{"formula": "MnFe2Ni", "sg": "P-6m2", "xc": "PBEsol", "remark": "doubtful", "DOS near E_F (about ±0.2 eV) [states/eV per atom]": 1.205, "mean Fermi speed [10⁵ m/s]": 2.690, "DOS spin polarization near E_F [%]": -29.24, "Hill shear modulus [GPa]": 141.5, "aggregate Young's modulus Y (VRH) [GPa]": 358.6, "elastic stiffness c11 [GPa]": 478.3}
{"formula": "Ni2Pt4Fe3", "sg": "C2/m", "xc": "EAM (force field)", "cell volume per atom [Å³/atom]": 12.4}
{"formula": "barium borophosphate (BaBPO5)", "sg": "P3121", "xc": "HSE12", "theoretical largest spacing between adjacent energy levels near the Fermi level [eV]": 8.092, "theoretical electronic gap between occupied and empty levels [eV]": 8.092}
{"formula": "CuY2Mg3", "sg": "R-3m", "case": "calcium-for-yttrium substitution, 1/8 substitution", "xc": "HISS", "DOS near E_F (about ±0.4 eV) [states/eV per atom]": 0.615}
{"formula": "Co6HfSi6(10-11) surface", "sg": "P6/mmm", "case": "d_slab = 11.0 Å", "xc": "r2SCAN+rVV10", "DOS near E_F (about ±0.2 eV) [states/eV per atom]": 0.529}
{"formula": "TiCoPtCu", "sg": "Pmmm", "case": "Zn substituting for Pt, 1 in 8", "xc": "HSE03", "DOS near E_F (about ±0.4 eV) [states/eV per atom]": 0.427}
{"formula": "La2YB6", "sg": "R-3m", "xc": "PBEsol", "E_form [eV/atom]": -0.34}
{"formula": "PtTl2Cl4Br2(101) surface", "sg": "I4/mmm", "case": "d_slab = 22.8 Å", "xc": "HSE06", "EA [eV]": 4.80}